First-principles data

Calculations on the PdNiCu2 (10-10) surface (R-3m) (6.7 Å film) with HISS yield a theoretical E_gap of 0.00 eV. With HSE06, we obtain for the EuIrSn2 (010) surface (Cmcm) (5.5 Å film) (remark: doubtful: it includes the strain energy of another functional's geometry) an E_surf of 0.74 J/m2. Calculations on Bi substituting for Se (BiSe) (site 3 of 4) in ordered In0.75Ga0.25Se (R3m) (1 in 16) with rVV10 yield a substitution energy of 1.53 eV. Calculations on the Sc3AsTe (010) surface (P21/m) (3.9 Å film) with PET-MAD-S 1.6 (machine-learned potential) yield an E_surf of 1.04 J/m2.